BeCdSe$_{2}$ (I$\bar{4}$2d, tetragonal) was studied in PET-OMAD-S (machine-learned potential), where its shear modulus (VRH average) equals 28.01 GPa, its E$_{VRH}$ equals 73.04 GPa, its elastic stiffness coefficient c$_{11}$ equals 92.54 GPa, its elastic stiffness coefficient c$_{12}$ equals 51.28 GPa, its elastic stiffness coefficient c$_{13}$ equals 49.69 GPa and its elastic stiffness coefficient c$_{33}$ equals 75.90 GPa.

LaNiRuSi$_{2}$ (I$\bar{4}$m2, tetragonal) was studied in PBEsol, where its elastic stiffness coefficient c$_{33}$ equals 162.0 GPa, its elastic stiffness coefficient c$_{44}$ equals 100.9 GPa, its Drude plasma energy ħω_p averaged over directions equals 3.993 eV, its intraband plasma frequency ω$_{p}$ (E ∥ ab) equals 3.408 eV, its free-carrier plasma energy in the c direction equals 4.961 eV and its product of resistivity and electron mean free path, averaged over directions equals 14.95 10⁻¹⁶ Ω m².

Within r²SCAN+D3(BJ), TiPtSSe$_{3}$ (Pm, monoclinic) (-0.75% biaxial strain in the (100) plane) is found to have a lattice constant a of 5.929 Å, a lattice parameter b of 3.556 Å, a lattice constant c of 5.911 Å, a volumetric mass density of 6.821 g cm⁻³, an average nearest-neighbor distance ⟨d$_{NN}$⟩ of 2.419 Å and a minimum distance from Ti to its nearest neighbors of 2.290 Å.

Zr$_{2}$N (I4$_{1}$/amd, tetragonal) was studied in rev-vdW-DF2, where its heat of formation equals -1.43 eV per atom.

MgPd$_{5}$ (Cmmm, orthorhombic) (-1.2% biaxial strain in the (001) plane) was studied in PET-MAD-S 1.6 (machine-learned potential), where its lowest zone-centre optic mode frequency (negative when imaginary) equals 116.7 cm^-1.

ScNb$_{2}$Mn$_{3}$ (P4/mmm, tetragonal) (at 4 GPa) was studied in PBEsol, where its average volume per atom equals 14.0 A^3/atom.

Within PBEsol, SrPt2Cd3 (P6/mmm) is found to have a compression modulus of 90 GPa.

Within r²SCAN+D3(BJ), Ti$_{3}$S$_{3}$Se$_{2}$Te (R3, rhombohedral) (remark: without LO-TO splitting) is found to have a maximum zone-center phonon frequency (no LO-TO splitting) of 363 cm^-1.

Within TPSS, ScTlS$_{2}$ (R$\bar{3}$m, rhombohedral) is found to have an effective mass of electrons of 0.78 m0.

Within r²SCAN, Na$_{2}$InAlSeS$_{3}$ (P1, triclinic) is found to have an average distance from S to its 4 nearest neighbors of 2.573 Å.

BaPb$_{2}$S$_{3}$ (P$\bar{3}$m1, trigonal) was studied in PBEsol, where its heat of formation equals -1.07 eV per atom.

Within SevenNet-l3i5 (machine-learned potential), Ir$_{5}$Rh$_{3}$ (P4/mmm, tetragonal) is found to have a lowest zone-centre optic mode frequency (negative when imaginary) of 52.48 cm^-1.

Ca$_{2}$LaNbO$_{6}$ (C2/m, monoclinic) was studied in WC, where its average volume per atom equals 14.1 A^3/atom.

Fe$_{2}$PdPt (I$\bar{4}$m2, tetragonal) was studied in LDA, where its average DOS within approximately ±0.4 eV of the Fermi level equals 1.073 states/eV per atom, its spin polarization ratio near the Fermi energy equals -57.04 % and its largest atomic spin magnetic moment equals 2.822 μB.

ordered Mg$_{0.25}$Cd$_{0.75}$Te (P3m1, trigonal) (-1% uniaxial strain along [1-100]) was studied in r²SCAN, where its lowest zone-centre optic mode frequency (negative when imaginary) equals 24.04 cm^-1.

Cs$_{2}$Cd$_{2}$SnTe$_{4}$ (C2/m, monoclinic) was studied in PBEsol+U, where its average volume per atom equals 36.9 A^3/atom.

MgMoTeO$_{6}$ (P312, trigonal) was studied in r²SCAN, where its directional harmonic mean hole mass ⟨1/m$_{h}$*⟩⁻¹ equals 1.312 m0.

NbWMoO$_{9}$ (P3m1, trigonal) was studied in optB86b-vdW, where its average DOS within approximately ±0.4 eV of the Fermi level equals 0.423 states/eV per atom and its largest atomic spin magnetic moment equals 0.000 μB.

MgHfPt$_{4}$Zn$_{2}$ (P4/mmm, tetragonal) was studied in MACE-MPA-0 (machine-learned potential), where its average volume per atom equals 15.9 A^3/atom.

V$_{5}$Mo (P$\bar{3}$m1, trigonal) (+1.2% biaxial strain in the (0001) plane) was studied in r²SCAN+D3(BJ)-ATM, where its average DOS within approximately ±0.2 eV of the Fermi level equals 1.333 states/eV per atom and its mean in-plane normal stress in the tension-positive convention equals 1.139 GPa.

Na$_{2}$Mg$_{2}$Si$_{2}$O$_{7}$ (P$\bar{3}$1m, trigonal) was studied in PBEsol, where its shear modulus (VRH average) equals 65.48 GPa, its E$_{VRH}$ equals 165.6 GPa, its elastic stiffness coefficient c$_{11}$ equals 222.7 GPa, its elastic stiffness coefficient c$_{12}$ equals 68.21 GPa and its elastic stiffness coefficient c$_{13}$ equals 47.41 GPa.

Mg6Bi2N (Fm-3m) was studied in HSEsol+SOC, where its calculated energy band gap equals 0.00 eV.

Within PBEsol, PbCd5Te6 (R3) is found to have a directional harmonic mean hole mass ⟨1/m$_{h}$*⟩⁻¹ of 0.668 m0, a shear modulus (VRH average) of 7.54 GPa, an E$_{VRH}$ of 21.10 GPa, an elastic stiffness coefficient c$_{11}$ of 49.28 GPa and an elastic stiffness coefficient c$_{12}$ of 33.91 GPa.

ScPdCuSn (F$\bar{4}$3m, cubic) was studied in PBEsol (remark: without LO-TO splitting), where its maximum zone-center phonon frequency (no LO-TO splitting) equals 220 cm^-1.